α-cristobalite SiO2(101) with 4.9 single silanols per nm², Mo atom (in Cl3H3MoN2; bonded to N and 3 Cl, and to O of the surface) of the adsorbed product of the step O-MoCl4* + N2H4 → O-MoCl3(NHNH2)* + HCl (earlier: MoCl5 binds at O-H and loses Cl as HCl), coverage 0.61 per nm²
functional: PBEsol ΔSCF on r2SCAN+rVV10 geometries
remark: not checked against measurements; the product may have lower forms; about the mean of a spin-split line; functionals disagree widely; less sure for a transition metal in a compound
core-level Mo 3d5/2 binding-energy shift (relative to Mo bonded to 6 C in gaseous hexacarbonylmolybdenum): 1.78 eV